Simulation summary

Vac_S^{0} (site 2 of 3) in a sheet of ordered WSe0.25S1.75 (36-atom cell) was studied in GGA-PBEsol, where its vertical distance between the top and bottom atoms equals 3.322 Å, its mean outward NN displacement Δr around the defect equals -0.020 Å and its maximum host-atom displacement equals 0.089 Å.

Within PET-OMAD-S (machine-learned potential), Cu_Mg in magnesium scandium selenide [I41/amd, No. 141] (1 in 4) is found to have an energy of substitution of 2.35 eV.

Ge_Si in MoNiSi [F-43m, No. 216] (1 in 8) was studied in GGA-PBE, where its cell length a equals 5.616 Å, its mean distance between the dopant and its 4 nearest neighbours equals 2.470 Å and its per-atom volume change ΔV/V0 equals 0.630 %.

The (11-20) face of Ga2BAs3 [P3m1, No. 156] (5.8 Å film) was studied in GGA-PBE, where its surface energy equals 0.48 J/m^2.